Relaxed structures from a DFT study of one Au atom on free-standing monolayer 1H-MoS2 with two S vacancies, one in each face and as close as they can be, at 6% biaxial tension

They can include metastable forms and reference structures, such as a clean host or a free molecule. Learned potentials proposed many of the starting structures, and made any amorphous part.

A slab (AuMo27S52, net moment 1 μB), relaxed in r2SCAN+rVV10:
80
Lattice="15.1323 8.7367 0 -15.1323 8.7367 0 0 0 17" pbc="T T F"
S -5.049 2.914 6.895
S -1.697 2.904 6.899
S 1.696 2.917 6.889
S 5.051 2.919 6.89
S -10.078 5.818 6.879
S -6.723 5.821 6.871
S -3.369 5.834 6.874
S -0.002 5.824 6.884
S 3.369 5.84 6.871
S 6.725 5.826 6.869
S 10.087 5.825 6.884
S -8.395 8.735 6.873
S -5.047 8.735 6.869
S -1.683 8.735 6.869
S 1.679 8.736 6.87
S 5.044 8.739 6.869
S 8.395 8.736 6.874
S -11.766 8.755 6.901
S 11.768 8.753 6.899
S -6.727 11.649 6.87
S -3.374 11.633 6.871
S -0.003 11.638 6.89
S 3.369 11.638 6.873
S 6.728 11.647 6.871
S -1.679 14.545 6.889
S 1.667 14.548 6.901
Mo -6.733 3.886 8.379
Mo -3.374 3.916 8.395
Mo -0.002 3.882 8.381
Mo 3.372 3.922 8.386
Mo 6.734 3.89 8.376
Mo -11.755 6.786 8.377
Mo -8.394 6.792 8.374
Mo -5.048 6.799 8.373
Mo -1.689 6.804 8.375
Mo 1.687 6.805 8.374
Mo 5.047 6.802 8.372
Mo 8.394 6.795 8.374
Mo 11.768 6.796 8.381
Mo -10.056 9.704 8.387
Mo -6.721 9.708 8.372
Mo -3.368 9.699 8.371
Mo -0.003 9.695 8.376
Mo 3.364 9.702 8.372
Mo 6.72 9.707 8.373
Mo 10.053 9.7 8.395
Mo -5.05 12.608 8.374
Mo -1.711 12.59 8.386
Mo 1.7 12.592 8.387
Mo 5.053 12.609 8.374
Mo -0.024 15.343 8.45
Mo -1.849 1.066 8.47
Mo 1.833 1.084 8.451
S -5.064 2.923 9.881
S 5.062 2.926 9.874
S -1.703 2.977 9.92
S 1.704 2.979 9.911
S -10.072 5.814 9.869
S -6.724 5.826 9.877
S -0.001 5.835 9.868
S 6.724 5.828 9.876
S 10.078 5.818 9.868
S -3.373 5.854 9.883
S 3.373 5.855 9.88
S -11.715 8.722 9.897
S -8.381 8.732 9.879
S -5.047 8.736 9.874
S -1.686 8.735 9.876
S 1.682 8.735 9.875
S 5.043 8.738 9.874
S 8.375 8.73 9.883
S 11.701 8.721 9.92
S -6.725 11.648 9.875
S -3.385 11.623 9.88
S -0.004 11.625 9.874
S 3.379 11.627 9.879
S 6.724 11.645 9.877
S -1.728 14.507 9.91
S 1.721 14.52 9.897
Au -15.125 8.731 10.131

A slab (AuMo27S52, net moment 1 μB), relaxed in r2SCAN+rVV10:
80
Lattice="15.1323 8.7367 0 -15.1323 8.7367 0 0 0 17" pbc="T T F"
S -3.323 6.045 6.94
S 8.234 8.59 6.94
S 1.726 2.981 6.968
S -1.674 3.143 6.978
S 6.675 5.747 6.983
S -10.059 5.806 7.013
S -6.674 5.765 7.007
S 3.378 5.845 6.981
S 0.045 5.914 6.999
S 11.568 8.612 6.978
S -11.702 8.718 6.967
S -8.363 8.683 6.988
S 5.025 8.722 6.992
S -5.04 8.759 6.992
S -1.641 8.817 6.983
S 1.711 8.772 6.982
S -10.073 11.608 6.993
S -6.741 11.603 6.982
S -3.372 11.625 6.981
S 3.428 11.638 6.988
S 6.801 11.632 7.007
S 0.041 11.654 6.993
S -5.099 14.476 7
S -1.716 14.489 6.97
S 1.726 14.514 6.968
S -4.824 2.783 7.064
Au -0.519 0.305 7.932
Mo -6.632 3.827 8.504
Mo 3.398 3.91 8.485
Mo 0.086 3.993 8.501
Mo -3.256 4.253 8.504
Mo 8.314 6.701 8.497
Mo -11.76 6.788 8.505
Mo -8.358 6.758 8.501
Mo -5.019 6.84 8.499
Mo 5.034 6.771 8.493
Mo -1.647 6.921 8.497
Mo 1.721 6.852 8.491
Mo 9.818 9.428 8.504
Mo -10.031 9.651 8.494
Mo -6.722 9.687 8.495
Mo -3.347 9.727 8.493
Mo 0.041 9.741 8.491
Mo 3.38 9.714 8.495
Mo 6.697 9.663 8.499
Mo -13.202 9.811 8.458
Mo 12.193 10.431 8.502
Mo -8.417 12.565 8.492
Mo -5.073 12.555 8.491
Mo -1.687 12.575 8.486
Mo 1.755 12.598 8.494
Mo 5.099 12.595 8.5
Mo 0.032 15.274 8.458
Mo -3.414 15.401 8.502
S -4.83 2.787 9.948
S 1.745 2.944 9.998
S -1.671 3.152 10.016
S 6.671 5.744 10.004
S -6.673 5.769 9.996
S 3.376 5.838 9.998
S 0.051 5.919 9.991
S 11.564 8.605 10.017
S -11.72 8.731 10.016
S -8.366 8.688 10.005
S 5.021 8.718 9.999
S -5.039 8.764 9.999
S -1.64 8.822 10.004
S 1.71 8.771 10.003
S -10.079 11.609 9.983
S -6.741 11.605 10.003
S -3.367 11.63 9.998
S 3.422 11.637 10.004
S 6.798 11.629 9.996
S 0.038 11.658 9.984
S -5.101 14.468 9.992
S -1.676 14.491 9.997
S 1.704 14.521 10.014
S 5.073 14.543 9.993
S -3.322 6.049 10.059
S 8.23 8.587 10.06

A slab (AuMo27S52, net moment 1 μB), relaxed in r2SCAN+rVV10:
80
Lattice="15.1323 8.7367 0 -15.1323 8.7367 0 0 0 17" pbc="T T F"
S -5.041 2.91 7.013
S 5.046 2.922 7
S -1.705 2.985 7
S 1.714 3.058 6.961
S -10.042 5.797 7
S -6.707 5.806 6.978
S 6.71 5.822 6.97
S 10.04 5.799 6.99
S -3.371 5.861 6.977
S -0.003 5.877 6.99
S 3.376 5.905 6.963
S -11.678 8.713 6.993
S -8.362 8.712 6.972
S -5.053 8.721 6.97
S 8.371 8.724 6.977
S 11.695 8.72 7
S -1.689 8.75 6.969
S 1.682 8.767 6.969
S 5.053 8.751 6.97
S -6.753 11.632 6.969
S -3.428 11.595 6.962
S -0.008 11.641 6.999
S 3.407 11.62 6.971
S 6.75 11.641 6.978
S -1.793 14.459 6.96
S 1.749 14.491 6.992
Mo 2.07 1.276 8.531
Mo -6.72 3.879 8.487
Mo 6.722 3.887 8.472
Mo -3.371 3.963 8.502
Mo 0.005 3.954 8.484
Mo 3.377 4.008 8.48
Mo -11.711 6.76 8.488
Mo -8.361 6.779 8.482
Mo -5.048 6.799 8.478
Mo -1.695 6.837 8.476
Mo 5.051 6.825 8.471
Mo 8.363 6.785 8.476
Mo 1.696 6.853 8.472
Mo -10.006 9.674 8.486
Mo -6.718 9.694 8.473
Mo -3.386 9.685 8.47
Mo -0.007 9.707 8.472
Mo 3.378 9.706 8.473
Mo 6.72 9.707 8.479
Mo 10.015 9.673 8.502
Mo -1.783 12.544 8.479
Mo -5.088 12.577 8.472
Mo 1.751 12.563 8.485
Mo 5.08 12.586 8.481
Mo -0.07 15.04 8.528
Mo -3.422 15.491 8.484
Mo -2.033 1.175 8.59
Au 0.081 17.424 9.563
S -5.054 2.917 9.98
S 5.055 2.93 9.958
S -1.704 3.058 10.041
S 1.732 3.106 10.031
S -10.035 5.793 9.969
S -6.706 5.813 9.986
S 6.706 5.821 9.975
S -3.373 5.886 9.99
S 0.001 5.892 9.963
S 3.38 5.915 9.982
S -11.637 8.706 10.009
S -8.349 8.715 9.986
S -5.051 8.727 9.976
S 5.048 8.746 9.976
S 8.349 8.714 9.99
S 11.632 8.683 10.04
S -1.689 8.754 9.974
S 1.681 8.765 9.973
S -6.751 11.633 9.974
S -3.433 11.587 9.981
S -0.011 11.63 9.957
S 3.41 11.608 9.986
S 6.745 11.636 9.986
S -1.824 14.419 10.03
S -5.102 14.525 9.963
S 1.774 14.459 10.009

A slab (AuMo27S52, net moment 1 μB), relaxed in r2SCAN+rVV10:
80
Lattice="15.1323 8.7367 0 -15.1323 8.7367 0 0 0 17" pbc="T T F"
Au -15.124 8.732 6.868
S -5.064 2.923 7.119
S 5.062 2.927 7.126
S -1.702 2.978 7.079
S 1.705 2.979 7.089
S -10.072 5.814 7.13
S -6.724 5.826 7.123
S -0.001 5.836 7.133
S 6.724 5.828 7.124
S 10.078 5.818 7.132
S -3.373 5.854 7.118
S 3.373 5.856 7.12
S -11.715 8.722 7.102
S -8.381 8.732 7.121
S -5.046 8.736 7.127
S -1.686 8.735 7.125
S 1.682 8.736 7.126
S 5.042 8.738 7.127
S 8.374 8.73 7.117
S 11.701 8.721 7.079
S -6.725 11.648 7.125
S -3.385 11.622 7.121
S -0.004 11.625 7.127
S 3.379 11.627 7.121
S 6.724 11.646 7.123
S -1.729 14.506 7.089
S 1.721 14.519 7.102
Mo -1.848 1.065 8.529
Mo 1.833 1.085 8.549
Mo -0.024 15.343 8.548
Mo -6.732 3.886 8.622
Mo -3.374 3.916 8.605
Mo -0.002 3.882 8.619
Mo 3.373 3.922 8.614
Mo 6.734 3.89 8.624
Mo -11.754 6.786 8.622
Mo -8.394 6.792 8.626
Mo -5.048 6.799 8.628
Mo -1.689 6.805 8.626
Mo 1.687 6.805 8.627
Mo 5.047 6.803 8.629
Mo 8.394 6.796 8.626
Mo 11.768 6.796 8.618
Mo -10.055 9.704 8.613
Mo -6.721 9.708 8.629
Mo -3.368 9.7 8.63
Mo -0.003 9.696 8.625
Mo 3.364 9.702 8.629
Mo 6.72 9.707 8.628
Mo 10.053 9.7 8.605
Mo -5.051 12.608 8.627
Mo -1.711 12.59 8.614
Mo 1.7 12.592 8.614
Mo 5.053 12.609 8.626
S -5.049 2.914 10.105
S -1.697 2.903 10.1
S 1.696 2.917 10.11
S 5.051 2.919 10.11
S -10.079 5.818 10.121
S -6.724 5.822 10.129
S -3.369 5.833 10.126
S -0.002 5.823 10.117
S 3.37 5.84 10.13
S 6.725 5.826 10.131
S 10.087 5.825 10.116
S -8.395 8.736 10.127
S -5.047 8.735 10.132
S -1.683 8.735 10.132
S 1.679 8.736 10.131
S 5.044 8.739 10.132
S 8.395 8.736 10.126
S -11.766 8.755 10.098
S 11.768 8.753 10.1
S -6.727 11.65 10.13
S -3.374 11.634 10.13
S -0.003 11.639 10.111
S 3.369 11.639 10.127
S 6.728 11.647 10.129
S -1.679 14.546 10.11
S 1.666 14.549 10.098
